First-principles data

Formula  Space group  Case  Functional  Nearest-neighbour Re–N distance, charge state +1 [angstrom]  off-center displacement of Re (charge state +1) [angstrom]  Nearest-neighbour Re–N distance, charge state 0 [angstrom]  off-center displacement of Re (charge state 0) [angstrom]  Nearest-neighbour Re–N distance, charge state -1 [angstrom]  off-center displacement of Re (charge state -1) [angstrom]
monoclinic Al7BN8  Cm, no. 8  Re_B center, alloy with ordered site occupancies  HSE06  1.93  0.38  2.02  0.45  2.10  0.40